crystal	space group	case	functional	remark	result
AlHMe2 adsorbed on hydroxylated monoclinic HfO2(-111), with 2.3 terminal OH and 2.3 bridging OH per nm²	-	coverage 0.76 per nm², intact	HSE06-D3//r2SCAN+rVV10	not checked against measurements; counts from the monomer, though the vapour can be largely dimers; a bond of the surface opens	adsorption energy, defined as E(adsorbate/surface) − E(surface) − E(free adsorbate) -2.84 eV
gas-phase protolysis Ir(Me-amd)(CO)2 + N2H4 → Ir(NH2NH)(CO)2 + HMe-amd	-	HMe-amd: N,N'-dimethylacetamidine, Me-amd: N,N'-dimethylacetamidinate	transition-state theory with Eckart tunneling on PBE0-D3(BJ)//ωB97X-D3(BJ)	the same calculation in ωB97M-V missed its lab check on rates; overstated, as the saddle lies below the reactants	base-10 logarithm of the limiting high-pressure rate constant k_∞ in cm³ molecule⁻¹ s⁻¹ at 100 °C -17.0; base-10 logarithm of the limiting high-pressure rate constant k_∞ in cm³ molecule⁻¹ s⁻¹ at 200 °C -15.1; base-10 logarithm of the limiting high-pressure rate constant k_∞ in cm³ molecule⁻¹ s⁻¹ at 300 °C -14.0; base-10 logarithm of the limiting high-pressure rate constant k_∞ in cm³ molecule⁻¹ s⁻¹ at 400 °C -13.7
HNEt2 adsorbed on bare α-Al2O3(0001)	-	coverage 0.73 per nm², intact	HSE06-D3//r2SCAN+rVV10	-	adsorption energy, defined as E(adsorbate/surface) − E(surface) − E(free adsorbate) -2.40 eV
SiF₄ on mono-F-terminated Si(100)-(2×1), both dimer atoms carrying one F each	-	coverage 0.85 per nm², intact	r2SCAN+rVV10	not checked against measurements	adsorption energy, defined as E(adsorbate/surface) − E(surface) − E(free adsorbate) -0.42 eV
intermediate of the gas-phase ligand exchange InCp + AlCl3 → InCl + AlCpCl2	-	singlet, with both the old and the new bonds	PW6B95-D3(BJ)//ωB97X-D3(BJ)	not checked against measurements	H(298 K) − ΣH(free reactants, 298 K) -90.0 kJ/mol
BaNi₂Al₉	No. 191	r2SCAN structure	LAK + Boltzmann transport with a constant mean free path	the same calculation in r2SCAN missed its lab check; a component's sign depends on the scattering that is assumed	low-field ordinary Hall constant at 295 K for a field applied along the a direction (positive if hole-like) -1.03 ×10⁻¹⁰ m³/C; low-field ordinary R_H (295 K, H ∥ c) 2.71 ×10⁻¹⁰ m³/C; direction-averaged initial slope dρ_H/dB of the ordinary Hall resistivity at 295 K (negative if electron-like) 0.214 ×10⁻¹⁰ m³/C
α-cristobalite SiO₂(101) with 4.9 Q³ silanols per nm²	-	ordered monolayer of the silanetriol C4H12O3Si (O-H* + R-Si(OH)3 → O-Si(OH)2R* + H2O, R = butyl), 4.9 molecules per nm², 2 per cell	BEEF-vdW on rev-vdW-DF2 geometries	not checked against measurements; the silanes aren't cross-linked	monolayer formation energy per molecule from the uncoated substrate and the vapor (negative values favorable) -0.73 eV
clean Al(111) surface	-	C atom (in C2H6N; bonded to 3 H and N; one of 2 alike) of the adsorbed product of the step Hf(NMe2)4 → Hf(NMe2)3* + NMe2*, coverage 0.91 per nm²	r2SCAN on r2SCAN+rVV10 geometries	the product may have lower forms	ground-state q_Bader(C) 0.39 e; q_Bader(C) with the core hole (hole charge included) -0.74 e; ΔN_Bader of the adsorbate (core-hole state minus ground state, overestimates charge transfer) 0.49